Compound & System & Method & Remark & Net s spin on the atom (in its PAW sphere) [electrons] & Net p spin on the atom (in its PAW sphere) [electrons] & Net d spin on the atom (in its PAW sphere) [electrons] \\
\hline
amorphous InGaZnO$_{4}$ & In atom (neighbours O at 2.14, 2.16, 2.18, 2.19, 2.23 and 2.27 Å; nearest metal Zn at 3.08 Å; 6.01 Å from the defect) at an O vacancy (charge +1; the missing O was bonded to 2 In, 1 Ga and 1 Zn; nearest metals Zn at 2.2 Å, In at 2.3 Å, In at 2.3 Å, Ga at 2.5 Å and Zn at 3.3 Å) & LAK on r2SCAN geometries & a learned potential made the glass; the structure isn't a minimum in HSE06; it may ionize in a larger cell; this form is never the stable one in HSE06 & 0.002 & 0.001 & 0.000 \\
amorphous Ga$_{2}$O$_{3}$ & Ga atom (neighbours O at 1.89, 1.90, 1.98, 2.02, 2.08 and 2.11 Å; nearest metal Ga at 2.94 Å; 4.27 Å from the defect) at an O vacancy (charge +1; the missing O was bonded to 4 Ga; nearest metals Ga at 1.7 Å, Ga at 2.1 Å, Ga at 2.2 Å, Ga at 2.3 Å and Ga at 3.3 Å) & HSE06 on r2SCAN geometries & a learned potential made the glass; this form is never the stable one in HSE06 & 0.003 & 0.003 & 0.002 \\